Calculated properties

CH3CNC(ads) → CH2CNC(ads) + H(ads) on the Ru(10-15) surface was studied in r²SCAN+rVV10//rev-vdW-DF2 (remark: not checked against measurements), where its ΔE$_{rxn}$ (species adsorbed separately) equals -0.17 eV.

Within HSE06, Ga on Cu's site in Cu2O in Pn-3m is found to have a zero-phonon transition energy for electron capture by the q = +1 defect of 1.27 eV, a Franck–Condon relaxation energy on electron trapping by the +1 charge state of 0.20 eV, an average phonon energy ⟨ħω⟩ for electron trapping at a defect of charge +1 of 53 meV, a HR factor S, lower limit (e⁻ capture, charge state +1) of 3.7, a classical energy barrier to non-radiative electron capture by the defect in charge state +1 of 1.46 eV and a photoluminescence peak energy for radiative recombination of a conduction-band electron with the defect in charge state +1 of 1.07 eV.

Within r²SCAN+rVV10, restructured a-InGaZnO$_4$ with OH groups after adsorption of 3.4 HF molecules per nm² (1.16 nm² cell) (remark: a rebuilt layer, which a real surface needn't reach; from a provisional projection; one patch of a glass that a learned potential made) is found to have a mean ICOHP per F-Ga bond, added F with 1 Ga neighbors of -5.90 eV and an ICOBI_avg (F–Ga) for added F with 1 F–Ga bonds of 0.52.

An O atom (bonded to 2 In and 1 Ga at 1.83 to 2.11 Å) in amorphous In-Ga-O with In:Ga = 2:1 (defect-free, quenched sample 1) was studied in HSE06 on r²SCAN geometries (remark: such values missed their lab check; a learned potential made the glass), where its nuclear quadrupole coupling constant C_Q of ¹⁷O equals 5.62 MHz.

orthorhombic PW (r2SCAN structure, axes b < a < c) was studied in LAK, where its (ρ₀λ)_a, constant mean free path equals 13.8 ×10⁻¹⁶ Ω m², its ρ₀λ product along b (constant mean free path approximation) equals 17.0 ×10⁻¹⁶ Ω m², its (ρ₀λ)_c, constant mean free path equals 28.7 ×10⁻¹⁶ Ω m² and its ratio λ/⟨σ⟩ of mean free path to direction-averaged conductivity (constant λ) equals 18.1 ×10⁻¹⁶ Ω m².

the silicon adatom on the C49 TiSi$_2$(001) face terminated by both silicon and titanium (ideal cut) was studied in r2SCAN (remark: this method missed its lab check on pure metals' adatoms; this ideal face wouldn't be stable in equilibrium), where its E$_m$ (∥ [100]) equals 0.49 eV, its migration energy in the [100] direction referenced to the lowest metastable state on the path equals 0.04 eV, its E$_m$ (⊥ [100]) equals 1.69 eV and its migration barrier across [100] relative to the lowest metastable state on the path equals 1.24 eV.

Within HSE06, a Cu-for-Si substitution in α-quartz O$_2$Si (charge 0, spin 3/2, about C2 symmetry, nucleus: Cu with 4 O at 1.78 to 1.79 Å, part of the defect and with the most spin) (remark: transition-metal guests' couplings missed their lab check; the orbital term is left out, and may be large) is found to have a dipolar ⁶³Cu hyperfine coupling A$_{dip}$ (A∥ = A$_{iso}$ + 2A_dip) of 5.46 MHz.

Within RPBE, a Hf-for-Ni substitution in orthorhombic NiSi in Pnma (remark: not checked against measurements) is found to have a defect formation energy relative to the lowest-energy Hf site at the Ni-rich limit where a native defect becomes spontaneous of 2.48 eV, a defect formation energy relative to the lowest-energy Hf site at the Si-rich limit where a native defect becomes spontaneous of 0.00 eV and a relative formation energy of Hf (most stable site = 0) at chemical potentials midway between the two limits of 0.61 eV.

Within PBEsol + harmonic transition-state theory on rescaled r²SCAN geometries and vibrations, interstitial F ($\mathrm{F_{i}}$) diffusion in cubic AlNi$_3$ in Pm$\bar{3}$m (under 1 bar each of HF and H2, as if the solution stayed dilute and no compound formed) (remark: not checked against measurements; run without spin, though r2SCAN would give the crystal moments) is found to have a common logarithm of the permeability coefficient in atoms per metre per second at 100 °C of -38.3, a common logarithm of the permeability coefficient in atoms per metre per second at 400 °C of -13.4 and a common logarithm of the permeability coefficient in atoms per metre per second at 800 °C of -1.8.

Ni in an interstitial position in 3R-MoS$_2$ in R3m was studied in r²SCAN+rVV10 (remark: a lower state may be missing), where its unpaired electron number in the q = +1 state equals 1, its unpaired electron number in the q = 0 state equals 0.0 and its Ni local moment for q = +1 (PAW sphere) equals 0.46 Bohr magnetons.

cubic AuLi$_3$ in Fm$\bar{3}$m (r2SCAN structure) was studied in r²SCAN + spin-orbit coupling + Boltzmann transport with a constant mean free path (remark: the same calculation in r2SCAN missed its lab check; the lattice has imaginary phonons at 295 K in one or more functionals; the mean Hall coefficient's sign depends on the scattering that is assumed), where its 295 K Hall concentration (unsigned, from the mean Hall coefficient) equals 14.7 ×10²² cm⁻³ and its 295 K Hall mobility per nm of MFP equals 0.328 cm²/(V s).

Within r²SCAN-D4/SMD//B3LYP-D4, the aqueous cleavage of the Si-O bond of SiF3-OSO2OH (a cluster model of SiO2 in sulfuric acid) by HF with H3O⁺ (3 further explicit waters, etchant at 1 mol/L, its parts already together, associative path) (remark: this method missed its lab check) is found to have a free energy of activation ΔG$_{act}$ (25 °C, max. rise from reactants or any prior minimum) of 17.4 kJ mol⁻¹ and a log10(k$_{Eyring}$/s⁻¹) per bond at 25 °C with 1 mol/L pre-associated etchant of 9.8.